Formula  System  Theory  Remark  Shortest distance from the molecule's O to an inhibitor's H [Å]  Mo height of the precursor above the pristine layer's top heavy atom [Å]  q_Bader of the adsorbed molecule [e]
clean Mo(110)  MoO2Cl2 adsorbed on a full inhibitor layer of acetylacetone (enol) (bound by Hacac → C5H7O2* + ½ H2; 3.3 per nm²), 1.54 nm² surface unit cell  r2SCAN+rVV10  the adsorbed precursor is ionized, so this holds only at about one per cell  2.43  2.1  -0.50